{"compound": "YCuAl2", "space_group": "R-3m", "method": "r2SCAN meta-GGA", "product of resistivity and electron mean free path along the least favourable axis [×10⁻¹⁶ Ω m²]": 25.2}
{"compound": "WPd2", "space_group": "Immm", "method": "r2SCAN meta-GGA", "product of resistivity and electron mean free path along the least favourable axis [×10⁻¹⁶ Ω m²]": 18.6}
{"compound": "Pt5B2", "space_group": "C2/c", "method": "r2SCAN meta-GGA", "product of resistivity and electron mean free path along the least favourable axis [×10⁻¹⁶ Ω m²]": 22.3}
{"compound": "Sc5Re2C7", "space_group": "Cmmm", "method": "r2SCAN meta-GGA", "product of resistivity and electron mean free path along the least favourable axis [×10⁻¹⁶ Ω m²]": 134}
{"compound": "V2MnPd8", "space_group": "C2/m", "method": "r2SCAN meta-GGA", "product of resistivity and electron mean free path along the least favourable axis [×10⁻¹⁶ Ω m²]": 21.4, "current spin polarization [%]": 46}
{"compound": "ordered Ni3Ga0.75Al0.25", "space_group": "P4/mmm", "method": "r2SCAN meta-GGA", "product of resistivity and electron mean free path along the least favourable axis [×10⁻¹⁶ Ω m²]": 15.0, "current spin polarization [%]": 5}
{"compound": "CrAl3", "space_group": "C2/m", "method": "r2SCAN meta-GGA", "product of resistivity and electron mean free path along the least favourable axis [×10⁻¹⁶ Ω m²]": 50.2}
{"compound": "CoRh2Pd", "space_group": "R3m", "method": "r2SCAN meta-GGA", "product of resistivity and electron mean free path along the least favourable axis [×10⁻¹⁶ Ω m²]": 24.1}
{"compound": "Ho5Si3C", "space_group": "P63/mcm", "method": "r2SCAN meta-GGA", "product of resistivity and electron mean free path along the least favourable axis [×10⁻¹⁶ Ω m²]": 56.7}
{"compound": "Nb5Te8", "space_group": "C2/m", "method": "r2SCAN+rVV10", "product of resistivity and electron mean free path along the least favourable axis [×10⁻¹⁶ Ω m²]": 97.4, "current spin polarization [%]": 1}
{"compound": "Ti3VZn4", "space_group": "Pmmm", "method": "r2SCAN meta-GGA", "product of resistivity and electron mean free path along the least favourable axis [×10⁻¹⁶ Ω m²]": 32.8}
{"compound": "Pt2AsO6", "space_group": "P42/mnm", "method": "r2SCAN meta-GGA", "product of resistivity and electron mean free path along the least favourable axis [×10⁻¹⁶ Ω m²]": 92.9}
{"compound": "La3Ga3Ge2", "space_group": "Cmcm", "method": "r2SCAN meta-GGA", "product of resistivity and electron mean free path along the least favourable axis [×10⁻¹⁶ Ω m²]": 31.4}
{"compound": "ErSi2", "space_group": "P6/mmm", "method": "r2SCAN meta-GGA", "product of resistivity and electron mean free path along the least favourable axis [×10⁻¹⁶ Ω m²]": 11.8}
{"compound": "MgIn4", "space_group": "C2", "method": "r2SCAN meta-GGA", "product of resistivity and electron mean free path along the least favourable axis [×10⁻¹⁶ Ω m²]": 15.2}
{"compound": "Mg2RuZn6", "space_group": "C2/m", "method": "r2SCAN meta-GGA", "product of resistivity and electron mean free path along the least favourable axis [×10⁻¹⁶ Ω m²]": 28.7}
{"compound": "Ti5Nb2Mo2", "space_group": "C2/m", "method": "r2SCAN meta-GGA", "product of resistivity and electron mean free path along the least favourable axis [×10⁻¹⁶ Ω m²]": 13.7}
{"compound": "Au4GaSn", "space_group": "C2/m", "method": "r2SCAN meta-GGA", "product of resistivity and electron mean free path along the least favourable axis [×10⁻¹⁶ Ω m²]": 13.7}
{"compound": "PdAg3", "space_group": "Pmmn", "method": "r2SCAN meta-GGA", "product of resistivity and electron mean free path along the least favourable axis [×10⁻¹⁶ Ω m²]": 11.9}
{"compound": "Sr2CuAu4Ge3", "space_group": "P-4m2", "method": "r2SCAN meta-GGA", "product of resistivity and electron mean free path along the least favourable axis [×10⁻¹⁶ Ω m²]": 29.4}
{"compound": "CaAg10Ga2", "space_group": "Fmmm", "method": "r2SCAN meta-GGA", "product of resistivity and electron mean free path along the least favourable axis [×10⁻¹⁶ Ω m²]": 17.0}
{"compound": "Ta2MoTe6", "space_group": "Cm", "method": "r2SCAN+rVV10", "product of resistivity and electron mean free path along the least favourable axis [×10⁻¹⁶ Ω m²]": 237}
{"compound": "TaV", "space_group": "Cmcm", "method": "r2SCAN meta-GGA", "product of resistivity and electron mean free path along the least favourable axis [×10⁻¹⁶ Ω m²]": 26.5}
{"compound": "CrBAsO", "space_group": "Pmc21", "method": "r2SCAN meta-GGA", "product of resistivity and electron mean free path along the least favourable axis [×10⁻¹⁶ Ω m²]": 165}
{"compound": "SrInAl", "space_group": "Ima2", "method": "r2SCAN meta-GGA", "product of resistivity and electron mean free path along the least favourable axis [×10⁻¹⁶ Ω m²]": 64.1}
{"compound": "Sc3Cu2Zn4", "space_group": "C2/m", "method": "r2SCAN meta-GGA", "product of resistivity and electron mean free path along the least favourable axis [×10⁻¹⁶ Ω m²]": 22.2}
{"compound": "CaYIn2Te4", "space_group": "P2/m", "method": "r2SCAN+rVV10", "product of resistivity and electron mean free path along the least favourable axis [×10⁻¹⁶ Ω m²]": 75.9}
{"compound": "Ba4Pd4In", "space_group": "P42/n", "method": "r2SCAN meta-GGA", "product of resistivity and electron mean free path along the least favourable axis [×10⁻¹⁶ Ω m²]": 41.1}
{"compound": "Ca2Mg", "space_group": "Cmcm", "method": "r2SCAN meta-GGA", "product of resistivity and electron mean free path along the least favourable axis [×10⁻¹⁶ Ω m²]": 19.0, "current spin polarization [%]": 0.0}
{"compound": "La2ScSnC", "space_group": "P4/mmm", "method": "r2SCAN meta-GGA", "product of resistivity and electron mean free path along the least favourable axis [×10⁻¹⁶ Ω m²]": 23.9}
{"compound": "Rb5Au4", "space_group": "P21/c", "method": "r2SCAN meta-GGA", "product of resistivity and electron mean free path along the least favourable axis [×10⁻¹⁶ Ω m²]": 99.2}
{"compound": "CrB-type YCo", "space_group": "Cmcm", "method": "r2SCAN meta-GGA", "product of resistivity and electron mean free path along the least favourable axis [×10⁻¹⁶ Ω m²]": 82.1}